Computed values

Task: estimate the RPBE at r2SCAN's lattice result for an In–N defect pair (InHf–NO) in m-HfO2 (charge +1, at a 3-fold site of O, C1 symmetry).
Answer: N–O bond length at the defect 1.411 Å